First-principles data

compound, case, method, remark, O Bader charge (ground state) [e], "final-state partial charge on O from Bader analysis, including the charge of the core hole [e]"
OH-terminated amorphous HfO₂ (6.7 OH nm⁻²), "surface O atom (bonded to H and Hf, and to C of the adsorbate; 0.8 Å above the adsorbate-free surface's top heavy atom) beside intact adsorbed HCHO, adsorbate coverage of 0.84 per nm²", r²SCAN on r²SCAN+rVV10 geometries, "one small patch, and a learned potential made the glass; at best metastable, as a reacted form is lower; a bond of the surface opens", -1.20, -0.79